DFT results

When an O atom (bonded to 2 In and 1 Zn; 3.31 Å from the defect) at an O vacancy (charge 0; the missing O was bonded to 2 Ga and 2 Zn; nearest metals Ga at 1.4 Å, Zn at 1.6 Å, Zn at 2.3 Å, Ga at 2.4 Å and Zn at 3.5 Å) in amorphous InGaZnO4 is calculated with r2SCAN (remark: not checked against measurements; a learned potential made the glass; with the core hole its sign may differ), the initial-state O 1s binding-energy shift (relative to its element's mean in the defect-free film) is -0.55 eV and the initial-state O 1s binding-energy shift (relative to the same atom without the defect) is 0.23 eV.